Calculated properties

With HISS, we obtain for Ti2CN [Pmmn, No. 59] a density of states within about 0.2 eV of the Fermi level of 0.214 states/eV per atom.

Calculations on RhPt2Pd [P4/mmm, No. 123] with r2SCAN+SOC yield a calculated band gap of 0.00 eV.

Calculations on BeCu2BrCl3 [Cm, No. 8] with GFN1-xTB (tight binding) yield a calculated smallest direct gap of 3.153 eV.

Calculations on Ca2SnTe3 [P-3m1, No. 164] with optB88-vdW yield a calculated band gap of 1.46 eV.

With DFT (r2SCAN), we obtain for Rb4Au4Se2TeS [Imm2] (at 2 GPa) a lattice constant a of 6.624 Å, a lattice constant b of 13.24 Å, a lattice constant c of 8.286 Å, a density of 6.615 g/cm³, a mean distance to the nearest neighbour of 2.731 Å and a shortest distance from Te to its first shell of neighbours of 2.580 Å.

Calculations on D019 Ti3In [P63/mmc, No. 194] with HSE03 yield a volume of 17.9 Å³/atom.

Calculations on MgCd2ZnSe4 [Amm2, No. 38] with DFT (r2SCAN) yield a formation energy of -0.95 eV/atom.

Calculations on FeCu2Al4 [I4/mmm, No. 139] with hybrid DFT (HSE06) yield a bulk modulus of 125 GPa.

With PET-OMAD-S (machine-learned potential), we obtain for CuIn2AsS2 [I-4m2, No. 119] a shear modulus (Hill average) of 23.05 GPa, a Young's modulus (Hill average) of 61.78 GPa, an elastic constant C11 of 110.7 GPa, an elastic constant C12 of 35.07 GPa, an elastic constant C13 of 54.03 GPa and an elastic constant C33 of 75.09 GPa.

Calculations on CaYB4 [P6/mmm, No. 191] (on the lattice of CaScB4) with DFT (r2SCAN) yield a resistivity times mean free path, ρλ (along c) of 109.0 10⁻¹⁶ Ω m².

Calculations on YBr3 [C2/m] with DFT (LDA) yield a volume of 32.1 Å³/atom.

With hybrid DFT (HSE06), we obtain for Ta3Fe [P4/mmm, No. 123] a magnetic moment of 0.11 μB/atom.

With DFT (LDA), we obtain for Cd4SSe3 [R3m, No. 160] (+2% biaxial strain in the (0001) plane) an energy relative to the unstrained cell of 6.167 meV/atom and a mean in-plane stress, positive in tension of 1.828 GPa.

With DFT (r2SCAN), we obtain for ScTi3 [Cmcm] a volume of 18.8 Å³/atom.

With HSE06+D3, we obtain for ScBrI2 [Cm] (remark: without LO-TO splitting) a highest zone-center phonon of 342 cm-1.

Calculations on BaSrCl2Br2 [P4mm, No. 99] with DFT (r2SCAN) yield a density of 3.776 g/cm³, a mean distance to the nearest neighbour of 3.147 Å, a mean distance from Sr to its 8 nearest neighbours of 3.152 Å and a mean distance from Ba to its 8 nearest neighbours of 3.236 Å.